| formula | space group | system | method | remark | highest Γ-point phonon frequency [1/cm] |
|---|---|---|---|---|---|
| trigonal Ta₅W₄ | #164 | - | PBEsol | without LO-TO splitting | 192 |
| ZrSn2S3Se3 | P3m1 | +0.5% biaxial strain in the (0001) plane | r2SCAN+D3(BJ) | without LO-TO splitting | 328 |
| orthorhombic CdHg₃S₂Te₂ | #38 | - | LDA | without LO-TO splitting | 256 |
| trigonal NiCu₃Mg₂ | #164 | - | r2SCAN | without LO-TO splitting | 281 |
| orthorhombic N₂O | #62 | at 2 GPa | r2SCAN+D3(BJ) | without LO-TO splitting | 2350 |
| rhombohedral MgIn₂SnO₆ | #146 | +0.5% [1-100] uniaxial strain | r2SCAN | without LO-TO splitting | 634 |
| Pb4PtS4Se | R-3m | - | PBEsol | without LO-TO splitting | 257 |
| tetragonal CdAg₆Al | #123 | - | PET-MAD-S 1.6 (machine-learned potential) | without LO-TO splitting | 194 |